Simulation summary

| compound | space group | case | method | remark | result |
|---|---|---|---|---|---|
| hydroxylated anatase TiO2(001), with 4.7 terminal OH per nm², after replacing 4.7 OH per nm² by Cl | - | removal of one surface atom as TiCl4(g), simulation cell with a 1.28 nm² cross-section parallel to the surface | HSE06//r2SCAN+rVV10 | not checked against measurements; an upper bound | lowest removal energy found among the sites, with any ligands supplied by the surface 3.64 eV |
| the reaction CH3CH(CH3)O* + NH3* → CH3CH(CH3)OH* + NH2* on N/Ti-terminated TiN(100) | - | - | harmonic transition-state theory on rev-vdW-DF2 | this method missed its lab check on barriers; the saddle has no imaginary mode on a rigid slab; a lower minimum than the products' lies just after the saddle | log10 of the site-normalized backward rate constant in s⁻¹ at unit coverages, 300 °C 13.1 |
| bare W(110) | - | F atom (bonded to 2 W of the surface) of the adsorbed product of the step WF6 → WF5* + F*, coverage 0.88 per nm² | RPBE ΔSCF on r2SCAN+rVV10 geometries | not checked against measurements; the product may have lower forms | F 1s core-electron binding energy shift (ΔCEBE) relative to F bound to W in an isolated WF6 molecule once the adsorbate-free substrate's work function is added -4.11 eV |
| CH3CCH* → CH3CC* + H* on the Si-terminated Mo5Si3(110) surface | - | - | r2SCAN+rVV10//rev-vdW-DF2 | the same calculation in rev-vdW-DF2 missed its lab check | activation energy from the adsorbed reactant 1.61 eV; apparent activation barrier, referenced to the gas-phase reactant -1.26 eV |
| reaction Ru(acac)* + H* → Ru* + Hacac* on Ru(10-15) | - | Hacac: acetylacetone (enol), acac: acetylacetonate | optB88-vdW//rev-vdW-DF2 | the same calculation in rev-vdW-DF2 missed its lab check; the saddle is only one stage's, and another may be higher; DFT didn't follow the whole path | E_a relative to separately adsorbed reactants 1.73 eV |
| the gas-phase dissociation ScF3⁺ → ScF2 + F⁺ | - | - | ωB97M-V//ωB97X-D3(BJ) | not checked against measurements | fragmentation energy at 0 K 11.22 eV |
| IrAl | Pm-3m | free-standing 1.47 nm diameter [100] nanowire, 38 atoms per repeat, as Al19Ir19, 300 K, current along the wire | PBEsol + non-self-consistent spin-orbit coupling on rescaled r2SCAN geometries | not checked against measurements | ballistic Landauer conductance at μ − E_F = -0.2 eV 15.1 G₀; ballistic Landauer conductance at μ − E_F = -0.1 eV 14.4 G₀; ballistic Landauer conductance at μ − E_F = +0.1 eV 15.1 G₀; ballistic Landauer conductance at μ − E_F = +0.2 eV 14.7 G₀ |
| aqueous [MnCl(H2O)5]²⁺ | - | octahedral, quintet | B3LYP-D4/C-PCM with no outer waters | - | r(Mn–Cl) 2.207 Å; shortest Mn–O_w bond distance 2.001 Å; d_max(Mn–OH2) 2.196 Å |